Calculated properties

InScYN3 in Cmcm, #63 by PET-OMAD-S (machine-learned potential) → shear modulus (Hill average) 104.6 GPa, Young's modulus (Hill average) 259.7 GPa, highest zone-centre vibration of the computed cell 563.7 cm⁻¹, energy relative to the I4mm order -1.982 meV/atom
Mg7V in I4/mmm, -2.4% biaxial strain in the (110) plane by DFT (LDA) → density of states within about 0.4 eV of the Fermi level 0.494 states/eV per atom, largest spin moment on one atom 3.291 μB